Simulation summary

formula; system; theory; remark; result
amorphous Al2O3 with 7.2 OH per nm²; "tricarbonyl(trimethylenemethane)ruthenium adsorbed on a full inhibitor layer of bis(dimethylamino)dimethylsilane (bound by SiMe2(NMe2)2 + H* → SiC4H12N* + C2H7N; 1.8 per nm²), less one molecule per cell,, 1.11 nm² cell"; transition-state theory on r2SCAN+rVV10; "not checked against measurements; one patch of a glass that a learned potential made; the slab has a lower form; with estimated vibrations"; "Arrhenius activation energy for molecular desorption (250 °C) 0.69 eV; log10 of the prefactor of molecular desorption in s⁻¹ at 250 °C 17.6; log10(k_des/s⁻¹) for molecular desorption at 150 °C 9.3; log10(k_des/s⁻¹) for molecular desorption at 250 °C 10.9; log10(k_des/s⁻¹) for molecular desorption at 350 °C 11.9"
amorphous SiO2 with 4.1 OH per nm²; CF3COOH adsorbed, 1.45 nm² cell; transition-state theory on r2SCAN+rVV10; "not checked against measurements; one patch of a glass that a learned potential made; the slab has a lower form"; "Arrhenius activation energy for molecular desorption (250 °C) 0.93 eV; log10 of the prefactor of molecular desorption in s⁻¹ at 250 °C 17.8; log10(k_des/s⁻¹) for molecular desorption at 150 °C 6.7; log10(k_des/s⁻¹) for molecular desorption at 250 °C 8.9; log10(k_des/s⁻¹) for molecular desorption at 350 °C 10.3; log10(k_des/s⁻¹) for molecular desorption at 450 °C 11.3"
clean TiN (100) facet; tetrakis(dimethylamido)zirconium adsorbed, 1.16 nm² cell; transition-state theory on r2SCAN+rVV10; not checked against measurements; "Arrhenius activation energy for molecular desorption (250 °C) 3.08 eV; log10 of the prefactor of molecular desorption in s⁻¹ at 250 °C 23.9; log10(k_des/s⁻¹) for molecular desorption at 150 °C -12.9; log10(k_des/s⁻¹) for molecular desorption at 250 °C -5.8; log10(k_des/s⁻¹) for molecular desorption at 350 °C -1.1; log10(k_des/s⁻¹) for molecular desorption at 450 °C 2.3"
bare Pt(111); "MoO2Cl2 adsorbed on a full inhibitor layer of butanethiol (bound by BuSH → C4H9S* + ½ H2; 5.4 per nm²), 1.67 nm² cell"; transition-state theory on r2SCAN+rVV10; "not checked against measurements; with estimated vibrations"; "Arrhenius activation energy for molecular desorption (400 °C) 0.45 eV; log10 of the prefactor of molecular desorption in s⁻¹ at 400 °C 16.4; log10(k_des/s⁻¹) for molecular desorption at 250 °C 12.1; log10(k_des/s⁻¹) for molecular desorption at 400 °C 13.1"
bare Mo(110); "MoO2Cl2 adsorbed on a full inhibitor layer of methoxytrimethylsilane (bound by SiMe3(OMe) → SiC4H11O* + ½ H2; 2.6 per nm²), 1.54 nm² cell"; transition-state theory on optB88-vdW//r2SCAN+rVV10; "not checked against measurements; with estimated vibrations"; "Arrhenius activation energy for molecular desorption (400 °C) 4.05 eV; log10(k_des/s⁻¹) for molecular desorption at 250 °C -20.9; log10(k_des/s⁻¹) for molecular desorption at 400 °C -12.2; log10(k_des/s⁻¹) for molecular desorption at 550 °C -6.7"
Cu(111) (clean surface); pyrrole adsorbed, 0.88 nm² cell; transition-state theory on optB88-vdW//r2SCAN+rVV10; not checked against measurements; "Arrhenius activation energy for molecular desorption (250 °C) 0.60 eV; log10(k_des/s⁻¹) for molecular desorption at 150 °C 8.7; log10(k_des/s⁻¹) for molecular desorption at 250 °C 10.1; log10(k_des/s⁻¹) for molecular desorption at 350 °C 11.1; log10(k_des/s⁻¹) for molecular desorption at 450 °C 11.7"
amorphous MoO3 with 4.1 OH per nm² (a model of molybdenum's native oxide); (benzene)(1,3-cyclohexadiene)ruthenium adsorbed, 1.46 nm² cell; transition-state theory on rev-vdW-DF2//r2SCAN+rVV10; "not checked against measurements; one patch of a glass that a learned potential made"; "Arrhenius activation energy for molecular desorption (250 °C) 1.28 eV; log10(k_des/s⁻¹) for molecular desorption at 150 °C 3.0; log10(k_des/s⁻¹) for molecular desorption at 250 °C 6.0; log10(k_des/s⁻¹) for molecular desorption at 350 °C 7.9; log10(k_des/s⁻¹) for molecular desorption at 450 °C 9.3"
Ru(0001) (clean surface); "(1-ethyl-1,4-cyclohexadiene)(ethylbenzene)ruthenium adsorbed on a full inhibitor layer of butylphosphonic acid (bound by BuPO3H2 → PC4H10O3* + ½ H2; 5.7 per nm²), 1.57 nm² cell"; transition-state theory on optB88-vdW//r2SCAN+rVV10; "not checked against measurements; crowded by its periodic images; the reference layer relaxed to a lower form; with estimated vibrations"; "Arrhenius activation energy for molecular desorption (250 °C) 0.92 eV; log10(k_des/s⁻¹) for molecular desorption at 150 °C 8.1; log10(k_des/s⁻¹) for molecular desorption at 250 °C 10.2; log10(k_des/s⁻¹) for molecular desorption at 350 °C 11.6"
W(110) (clean surface); trimethylaluminium adsorbed, 1.13 nm² cell; transition-state theory on rev-vdW-DF2//r2SCAN+rVV10; this method missed its lab check on desorption; "Arrhenius activation energy for molecular desorption (250 °C) 1.82 eV; log10(k_des/s⁻¹) for molecular desorption at 150 °C -1.9; log10(k_des/s⁻¹) for molecular desorption at 250 °C 2.3; log10(k_des/s⁻¹) for molecular desorption at 350 °C 5.1; log10(k_des/s⁻¹) for molecular desorption at 450 °C 7.1"
a-Si3N4 with an areal density of 4.3 per nm² for NH2 and 4.3 per nm² for NH; "(1-ethyl-1,4-cyclohexadiene)(ethylbenzene)ruthenium adsorbed on a full inhibitor layer of acetic acid (bound by AcOH + NH2* → C2H3O2* + NH3; 4.3 per nm²), less one molecule per cell,, 1.16 nm² cell"; transition-state theory on rev-vdW-DF2//r2SCAN+rVV10; "not checked against measurements; crowded by its periodic images; one patch of a glass that a learned potential made; the slab has a lower form; with estimated vibrations"; "Arrhenius activation energy for molecular desorption (250 °C) 0.76 eV; log10(k_des/s⁻¹) for molecular desorption at 150 °C 10.0; log10(k_des/s⁻¹) for molecular desorption at 250 °C 11.8; log10(k_des/s⁻¹) for molecular desorption at 350 °C 12.9"
AlN(0001), with NH2 on three in four of the top Al atoms and NH3 on the rest, carrying the product of N-H* + Mo(NtBu)2(NMe2)2 → N-Mo(NtBu)2(NMe2)* + HNMe2; H2 adsorbed, 1.00 nm² cell; transition-state theory on optB88-vdW//r2SCAN+rVV10; "not checked against measurements; the polar slab has an unscreened field; the precursor's own reaction is doubtful"; "Arrhenius activation energy for molecular desorption (250 °C) 0.04 eV; log10(k_des/s⁻¹) for molecular desorption at 150 °C 11.3; log10(k_des/s⁻¹) for molecular desorption at 250 °C 11.4; log10(k_des/s⁻¹) for molecular desorption at 350 °C 11.4; log10(k_des/s⁻¹) for molecular desorption at 450 °C 11.4"
Cu2O(100) with 5.6 bridging OH per nm² (a model of copper's native oxide); "MoCl5 adsorbed on a full inhibitor layer of bis(dimethylamino)dimethylsilane (bound by SiMe2(NMe2)2 + H* → SiC4H12N* + C2H7N; 1.4 per nm²), 1.43 nm² cell"; transition-state theory on r2SCAN+rVV10; "not checked against measurements; with estimated vibrations"; "Arrhenius activation energy for molecular desorption (400 °C) 2.49 eV; log10 of the prefactor of molecular desorption in s⁻¹ at 400 °C 16.9; log10(k_des/s⁻¹) for molecular desorption at 250 °C -7.1; log10(k_des/s⁻¹) for molecular desorption at 400 °C -1.8; log10(k_des/s⁻¹) for molecular desorption at 550 °C 1.6"